Compound  Space group  Case  Functional  Remark  net magnetization [Bohr magnetons per atom]
(11-20)-oriented rhombohedral intermetallic Fe3CoNi surface  R3m, no. 160  4.9-Å-thick slab  GGA-PBEsol  not the ground state  2.1
rhombohedral CaIrO3 (calcium iridium oxide)  R-3, no. 148  (0001) surface plane, 4.8-Å-thick slab  r²SCAN  -  0.2
(110)-oriented cubic intermetallic Sc2RuCo surface  Fm-3m, no. 225  4.4-Å-thick slab  WC  -  0.2
triclinic Cu3Nb2O8 (copper niobium oxide)  P-1, no. 2  -  AM05  not the ground state  0.1